{"formula": "orthorhombic Zr2TiSi6", "sg": "Cmcm, #63", "xc": "DFT-r2SCAN", "magnetization M [μB/atom]": 0.0}
{"formula": "(PBr3)(POCl3)", "sg": "P-1", "xc": "r2SCAN+D4", "magnetization M [μB/atom]": 0.0}
{"formula": "monoclinic Mn2NF", "sg": "Cm, #8", "xc": "DFT-r2SCAN", "magnetization M [μB/atom]": 0.0}
{"formula": "tetragonal Fe3Co4Si", "sg": "I4/mmm, #139", "xc": "DFT-r2SCAN", "magnetization M [μB/atom]": 2.0}
{"formula": "rhombohedral YAuO2", "sg": "R-3m, #166", "xc": "r2SCANh", "magnetization M [μB/atom]": 0.0}
{"formula": "orthorhombic SnAs2O7", "sg": "P212121, #19", "xc": "r2SCANh", "magnetization M [μB/atom]": 0.0}
{"formula": "cubic CrF3", "sg": "Fd-3m, #227", "xc": "DFT-r2SCAN", "magnetization M [μB/atom]": 0.0}
{"formula": "tetragonal MnCl2", "sg": "I-42d, #122", "xc": "r2SCAN+U+rVV10", "magnetization M [μB/atom]": 0.0}
{"formula": "La5Ni4P5", "sg": "R-3m", "xc": "DFT-PBE", "magnetization M [μB/atom]": 0.0}
{"formula": "monoclinic YbOsPtB2", "sg": "C2/c, #15", "xc": "DFT-r2SCAN", "magnetization M [μB/atom]": 0.0}
{"formula": "orthorhombic B8O11Cl2", "sg": "Cmc21, #36", "xc": "r2SCAN+rVV10", "magnetization M [μB/atom]": 0.0}
{"formula": "CoFeO2(OH)2", "sg": "Pmc21", "xc": "r2SCAN+U+rVV10", "magnetization M [μB/atom]": 0.0}
{"formula": "orthorhombic Cs4AsI", "sg": "Pmc21, #26", "xc": "r2SCAN+rVV10", "magnetization M [μB/atom]": 0.0}
{"formula": "orthorhombic PdHg", "sg": "Cmcm, #63", "xc": "DFT-r2SCAN", "magnetization M [μB/atom]": 0.0}
{"formula": "InAlSe3", "sg": "R3m", "xc": "DFT-r2SCAN", "magnetization M [μB/atom]": 0.0}
{"formula": "tetragonal MgNi2F6", "sg": "P42/mnm, #136", "xc": "DFT-r2SCAN", "magnetization M [μB/atom]": 0.0}